## Tl3NbO4 (space group P-3, trigonal)
r2SCAN+rVV10 results
crystal density: 7.37 g/cm3
E_hull (compound itself excluded from the hull): 30 meV atom⁻¹
atomisation energy per atom: 4.85 eV per atom

## (HF)4(ClF) (space group Cm, monoclinic)
r2SCAN+D4 results
crystal density: 1.93 g/cm3
E_hull (compound itself excluded from the hull): 34 meV atom⁻¹

## RbCl3 (space group P6_3/mmc, hexagonal)
r2SCAN+rVV10 results
crystal density: 2.84 g/cm3
E_hull (compound itself excluded from the hull): 92 meV atom⁻¹
atomisation energy per atom: 2.40 eV per atom

## Ni5Be3Si4 (space group R-3m, rhombohedral)
r2SCAN results
crystal density: 5.49 g/cm3
E_hull (compound itself excluded from the hull): 35 meV atom⁻¹
atomisation energy per atom: 4.87 eV per atom
electronic DOS g(EF): 0.42 per eV per atom

## CsBiCdSeS2 (space group Cmcm)
r2SCAN+rVV10 results
crystal density: 5.41 g/cm3
E_hull (compound itself excluded from the hull): 44 meV atom⁻¹
atomisation energy per atom: 3.10 eV per atom

## ordered Na0.5Li1.5S (space group P4/nmm, tetragonal)
r2SCAN+rVV10 results
crystal density: 1.84 g/cm3
E_hull (compound itself excluded from the hull): 2 meV atom⁻¹
atomisation energy per atom: 3.48 eV per atom

## KGa2Sn2 (space group I4/mmm)
r2SCAN results
crystal density: 5.26 g/cm3
E_hull (compound itself excluded from the hull): 31 meV atom⁻¹
atomisation energy per atom: 2.79 eV per atom
electronic DOS g(EF): 0.24 per eV per atom

## RbSrBeF5 (space group P3m1, trigonal)
r2SCAN results
crystal density: 3.97 g/cm3
E_hull (compound itself excluded from the hull): 88 meV atom⁻¹
atomisation energy per atom: 4.97 eV per atom

## LuIrGe2 (space group Cmcm, orthorhombic)
r2SCAN results
crystal density: 11.33 g/cm3
E_hull (compound itself excluded from the hull): 111 meV atom⁻¹
atomisation energy per atom: 5.47 eV per atom
electronic DOS g(EF): 0.36 per eV per atom

## Na2Ti2OTe2 (space group I4/mmm)
r2SCAN+rVV10 results
crystal density: 4.80 g/cm3
E_hull (compound itself excluded from the hull): 102 meV atom⁻¹
atomisation energy per atom: 4.28 eV per atom
electronic DOS g(EF): 0.20 per eV per atom

## zirconium oxysulfate (space group I-4m2, tetragonal)
PBEsol results
crystal density: 3.79 g/cm3

## CaAlCH (space group R-3m, rhombohedral)
r2SCAN results
crystal density: 2.61 g/cm3
E_hull (compound itself excluded from the hull): 34 meV atom⁻¹
atomisation energy per atom: 4.35 eV per atom

## SrMgSi (space group Pnma)
r2SCAN results
crystal density: 3.05 g/cm3
E_hull (compound itself excluded from the hull): 12 meV atom⁻¹
atomisation energy per atom: 3.19 eV per atom

## Li2ZnAl (space group F-43m, cubic)
r2SCAN results
crystal density: 3.00 g/cm3
atomisation energy per atom: 2.29 eV per atom
electronic DOS g(EF): 0.23 per eV per atom

## Ni3MnO4 (space group Cmmm, orthorhombic)
r2SCAN+U results
crystal density: 6.40 g/cm3
E_hull (compound itself excluded from the hull): 15 meV atom⁻¹

## Pt5SiH2 (space group P4/mmm, tetragonal)
r2SCAN results
crystal density: 15.85 g/cm3
atomisation energy per atom: 4.91 eV per atom
electronic DOS g(EF): 0.664 per eV per atom